Computed values

crystal & functional & remark & 0 K thermochemical threshold energy [eV] \\
\hline
dissociative electron capture by gaseous Ir(PF3)3 to form the Ir(PF3)2⁻ anion and neutral PF3 & r2SCAN-D4//ωB97X-D3(BJ) & not checked against measurements & -0.66 \\
gas-phase dissociative electron attachment e⁻ + BCl3(OMe2) → BCl3⁻ + Me2O & B2GP-PLYP-D3(BJ)//ωB97X-D3(BJ) & not checked against measurements & 0.05 \\